First-principles data

compound	symmetry	system	method	remark	result
InAsS4	I-4	-	r²SCAN	-	hole mass (harmonic mean over directions) 0.978 m_e
MgCd2S3	P-3m1	-	r²SCAN	without LO-TO splitting	highest zone-center phonon 323 cm⁻¹
Sc3Ag2Zn3	P-62m	-	TM	-	density of states within about 0.2 eV of the Fermi level 0.852 states/eV per atom
RhAsSe	P2_13	-	evGW0@PBEsol	-	theoretical band gap 1.55 eV
Ni7Al	I4/mmm	biaxially strained by +1.5% in the (100) plane	MS-B86bl	-	density of states within about 0.2 eV of the Fermi level 0.935 states/eV per atom; spin polarisation near the Fermi level -54.46 %; largest spin moment on one atom 0.689 μB
RuCuAl	Cmcm	-	LDA	-	density of states within about 0.2 eV of the Fermi level 0.815 states/eV per atom
MoHf2S6	R-3	-	r²SCAN+rVV10	-	magnetic moment 0.22 μB per atom
Zr2AuGa	P4/mmm	-	GGA-PBEsol	-	bulk modulus 130 GPa